Computed values

wurtzite GaN (space group P63mc), Mg on Ga's site next to Mn on Ga's site, charge 0, spin 3/2, about Cs symmetry, nucleus: Ga with 4 N at 1.94 to 1.98 Å, 3.18 Å from the atom with the most spin, mean of 2 alike by PBEsol on HSE06 geometries → ⁶⁹Ga nuclear quadrupole coupling eQV_zz/h 11.3 MHz, ∫(ρ↑ − ρ↓) dV over the atom's Voronoi cell 0.016 electrons